Computed values

With r2SCAN meta-GGA, we obtain for orthorhombic PdV3 (Cmmm, orthorhombic) a wavelength at the reflectance minimum of 430 nm and a reflectivity at the dip of 56 %.
With r2SCAN meta-GGA, we obtain for hexagonal GaMgY (P-62m, hexagonal) a wavelength at the reflectance minimum of 410 nm and a reflectivity at the dip of 52 %.
With r2SCAN meta-GGA, we obtain for hexagonal Fe3GeNb2 (P6_3/mmc, hexagonal) a wavelength at the reflectance minimum of 390 nm and a reflectivity at the dip of 49 %.
Calculations on cubic AlFe2Mn (F-43m, cubic) with r2SCAN meta-GGA yield a wavelength at the reflectance minimum of 450 nm and a reflectivity at the dip of 45 %.
Calculations on tetragonal AsNi4Sb3Sr2 (P-4m2, tetragonal) with r2SCAN meta-GGA yield a wavelength at the reflectance minimum of 440 nm and a reflectivity at the dip of 30 %.
With r2SCAN+rVV10, we obtain for monoclinic AtC2Sr2 (C2/c, monoclinic) a wavelength at the reflectance minimum of 420 nm and a reflectivity at the dip of 9 %.
With r2SCAN meta-GGA, we obtain for tetragonal CdHf2 (I4/mmm, tetragonal) a wavelength at the reflectance minimum of 500 nm and a reflectivity at the dip of 50 %.
With r2SCAN meta-GGA, we obtain for tetragonal Al4Ca2CoGe2 (I4/mmm, tetragonal) a wavelength at the reflectance minimum of 450 nm and a reflectivity at the dip of 42 %.
With r2SCAN+rVV10, we obtain for rhombohedral Ba4BrPt2 (R-3m, rhombohedral) a wavelength at the reflectance minimum of 530 nm and a reflectivity at the dip of 13 %.
With r2SCAN meta-GGA, we obtain for CsCl-type AlOs a wavelength at the reflectance minimum of 480 nm and a reflectivity at the dip of 12 %.
Calculations on SrZnIn (P-6m2) with r2SCAN meta-GGA yield a wavelength at the reflectance minimum of 430 nm and a reflectivity at the dip of 34 %.
Calculations on FeCo2 (Cmmm) with r2SCAN meta-GGA yield a wavelength at the reflectance minimum of 650 nm and a reflectivity at the dip of 52 %.
Calculations on hexagonal GaInMg4Pd2 (P-6m2, hexagonal) with r2SCAN meta-GGA yield a wavelength at the reflectance minimum of 460 nm and a reflectivity at the dip of 51 %.
With r2SCAN meta-GGA, we obtain for tetragonal BLaRu2Sn2 (P4/mmm, tetragonal) a wavelength at the reflectance minimum of 530 nm and a reflectivity at the dip of 39 %.
Calculations on CrP (P63/mmc) with r2SCAN meta-GGA yield a wavelength at the reflectance minimum of 400 nm and a reflectivity at the dip of 39 %.
With r2SCAN meta-GGA, we obtain for tetragonal Ba2PdPt4Sb3 (P-4m2, tetragonal) a wavelength at the reflectance minimum of 700 nm and a reflectivity at the dip of 44 %.
Calculations on Ca2CoRu3B4 (P-4m2) with r2SCAN meta-GGA yield a wavelength at the reflectance minimum of 540 nm and a reflectivity at the dip of 32 %.
With r2SCAN meta-GGA, we obtain for orthorhombic IrV11 (Immm, orthorhombic) a wavelength at the reflectance minimum of 430 nm and a reflectivity at the dip of 53 %.
With r2SCAN meta-GGA, we obtain for ScPt2B (P6222) a wavelength at the reflectance minimum of 410 nm and a reflectivity at the dip of 42 %.
Calculations on BiNi2Te2 (R-3m) with r2SCAN+rVV10 yield a wavelength at the reflectance minimum of 600 nm and a reflectivity at the dip of 56 %.
Calculations on cubic La6Te8Y (Fm-3m, cubic) with r2SCAN+rVV10 yield a wavelength at the reflectance minimum of 560 nm and a reflectivity at the dip of 13 %.
Calculations on monoclinic Ca2NiSi2 (C2/m, monoclinic) with r2SCAN meta-GGA yield a wavelength at the reflectance minimum of 690 nm and a reflectivity at the dip of 41 %.
Calculations on orthorhombic LaNi2Sn4Sr (Amm2, orthorhombic) with r2SCAN meta-GGA yield a wavelength at the reflectance minimum of 500 nm and a reflectivity at the dip of 42 %.
Calculations on Cu3Au-type InSc3 with r2SCAN meta-GGA yield a wavelength at the reflectance minimum of 470 nm and a reflectivity at the dip of 34 %.